DFT results

MgNb2Rh3 (P4/mmm), (110) surface, 8.3 Å film / r2SCAN meta-GGA / WF 4.42 eV
Mg2Sc2Ir4B(101) surface (I4/mmm), film thickness 9.4 Å / GAM / WF 3.89 eV
ScPd3Au3 (R-3), (0001) surface, 9.3 Å film / GGA-PBEsol / WF 4.90 eV
RuRh3(100) surface (I4/mmm), film thickness 7.5 Å / r²SCAN+rVV10 / WF 5.18 eV
Sc6Ag5Sn (Immm), (001) surface, 7.2 Å film / r²SCAN+D3(BJ) / WF 3.71 eV
HfWO4(100) surface (Cmmm), film thickness 13.5 Å / rev-vdW-DF2 / WF 4.90 eV
Rh5Zn4Si (P4/mmm), (110) surface, 8.3 Å film / EV93 / WF 4.17 eV
Zr2Mo3Ge4(100) surface (P21/c), film thickness 12.8 Å / vdW-DF2 / WF 4.40 eV
Rb2OsF6 (Fm-3m), (111) surface, 14.9 Å film / DFT-LDA / WF 4.29 eV
CaTaN2(10-10) surface (R-3m), film thickness 5.4 Å / HSE06 hybrid DFT / WF 3.80 eV
HfNbCS (P-6m2), (11-20) surface, 8.3 Å film / HISS / WF 3.67 eV
Mg2YNi(110) surface (Cmcm), film thickness 11.1 Å / DFT-LDA / WF 3.67 eV
Ir3Co2(10-11) surface (R-3m), film thickness 6.9 Å / r2SCAN meta-GGA / WF 4.97 eV
Ta2Co3Sn(10-10) surface (P63/mmc), film thickness 12.9 Å / r²SCAN+rVV10 / WF 4.57 eV
YHf4Ru5(110) surface (P4/mmm), film thickness 9.1 Å / r2SCAN meta-GGA / WF 4.23 eV
TiMo2RuN4(11-20) surface (P-3m1), film thickness 4.3 Å / HSE06 hybrid DFT / WF 3.80 eV
Nb8Rh(110) surface (I4/mmm), film thickness 13.7 Å / GGA-PBEsol / WF 4.62 eV
Mg2PtAl(0001) surface (P63/mmc), film thickness 12.9 Å / HSE12 (remark: doubtful) / WF 3.03 eV
W2Mo(110) surface (I4/mmm), film thickness 11.1 Å / HSE03 / WF 4.78 eV
Mg4Ag5Bi (P4/mmm), (110) surface, 7.1 Å film / r2SCAN meta-GGA / WF 3.99 eV
ScPd7Ge2, (100)-oriented film, thickness: approx. 8 Å, indexing: ordered cell, substitution: Pt for outermost Pd / BEEF-vdW / WF 5.06 eV
In6GaBi2, (001)-oriented film, thickness: approx. 8 Å, indexing: ordered cell, substitution: Mg for outermost In / HSE06 hybrid DFT / WF 3.56 eV
L21 MgNi2Sb(110) surface, film thickness 10.8 Å / TM / WF 4.10 eV
CaLa2Pd(110) surface (Pnma), film thickness 9.0 Å / HSE06 hybrid DFT / WF 2.69 eV
BaPd2Ge (R-3m), (11-20) surface, 13.1 Å film / MS1 / WF 3.02 eV
TiCoGe(10-10) surface (P63mc), film thickness 3.4 Å / GGA-PBEsol / WF 4.74 eV
Ca2Pd4InSn(10-10) surface (P-3m1), film thickness 7.9 Å / r2SCAN meta-GGA / WF 3.43 eV
Cs2BiF6(10-10) surface (P-3m1), film thickness 16.8 Å / r²SCAN+SOC / WF 5.05 eV
ZnAl(100) surface (P4/nmm), film thickness 9.8 Å / optB88-vdW / WF 4.29 eV
Sc4ZrAg (P4/mmm), (101) surface, 9.3 Å film / HSE06 hybrid DFT / WF 3.20 eV
HgSb2, (110)-oriented film, about 10 Å thick, with arsenic in place of the outermost antimony / TM / WF 4.63 eV
Zr3TaTe8 (R-3m), 2D slab, 2-layer stack / r²SCAN+D3(BJ) / WF 4.75 eV